Simulation summary

r2SCAN meta-GGA predicts that orthorhombic Pt3Ni7 (110) (Pmm2) (4.2-Å-thick slab) has an average nearest-neighbor distance ⟨d_NN⟩ of 2.463 angstrom, a separation of the film's two opposite outermost atomic planes of 2.217 angstrom and a shortest interatomic contact of 2.369 angstrom.